{"compound": "a-In-Ga-O (cation ratio In:Ga = 3:1)", "system": "O atom (neighbours In at 2.11 Å (which has 6 O), In at 2.12 Å (6 O), In at 2.14 Å (6 O), In at 2.34 Å (6 O)), defect-free, quenched sample 3, 1 eV broadening, energy scale calibrated to ZnO's measured peak", "method": "r²SCAN with a full core hole", "remark": "such values missed their lab check; a learned potential made the glass", "O K-edge absorption onset at a cross section of 0.25 Mb [eV]": 531.74, "absorption-weighted mean photon energy ⟨E⟩ at the O K edge from 528 to 548 eV [eV]": 538.37, "energy of the 1st of 3 peaks in the oxygen K-edge X-ray absorption spectrum [eV]": 533.5, "E_peak (O K-edge XAS, 2nd of 3 peaks) [eV]": 537.1, "O K-edge XANES peak position (peak 3 of 3) [eV]": 539.9}